Computed values

- Na3Hg in Fm-3m: DFT (r2SCAN) ΔHf -0.1 eV per atom [expt.: Na3Hg (phase not stated): formation enthalpy -46.9 kJ/mol]
- KHgP in P63/mmc: r2SCAN+rVV10 ΔHf -0.4 eV per atom
- monoclinic Na3Tl(PO4)2 in C2/m, #12: DFT (r2SCAN) ΔHf -2.2 eV per atom
- monoclinic FeO2 (iron dioxide) in C2, #5: r2SCAN+U ΔHf -1.1 eV per atom
- monoclinic MnTcO4 (manganese technetium oxide) in P2/c, #13: DFT (r2SCAN) ΔHf -1.8 eV per atom
- CsIn5Te8 in I-4m2: DFT (r2SCAN) ΔHf -0.6 eV per atom
- tetragonal PaNSe in P4/nmm, #129: r2SCAN+rVV10 ΔHf -2.1 eV per atom
- trigonal LiMgFeF6 (lithium magnesium iron fluoride) in P312, #149: r2SCAN+U ΔHf -3.2 eV per atom
- cubic CoIr2S4 (cobalt iridium sulfide) in Fd-3m, #227: DFT (r2SCAN) ΔHf -0.5 eV per atom
- rhombohedral Na3YI6 (sodium yttrium iodide) in R-3, #148: DFT (PBE) ΔHf -1.3 eV per atom
- tetragonal Hf-Tc-Os compound Hf2TcOs in P4/mmm, #123: DFT (r2SCAN) ΔHf -0.7 eV per atom
- cubic Fe-Co-Rh-Ga compound FeCoRhGa in F-43m, #216: DFT (r2SCAN) ΔHf -0.4 eV per atom
- orthorhombic Ca2OsSi2 (calcium osmium silicide) in Immm, #71: DFT (r2SCAN) ΔHf -0.5 eV per atom
- LiGaGe-type lithium zinc antimonide: r2SCAN+rVV10 ΔHf -0.4 eV per atom
- orthorhombic BaSrZr2O6 (barium strontium zirconium oxide) in Imm2, #44: DFT (r2SCAN) ΔHf -3.6 eV per atom
- orthorhombic TaIrB (tantalum iridium boride) in Pnma, #62: DFT (PBE) ΔHf -0.6 eV per atom